Simulation summary

Formula	Space group	Method	Calculated band gap [eV]
Cs6OI4	R-3c, rhombohedral	r2SCAN+D4	2.23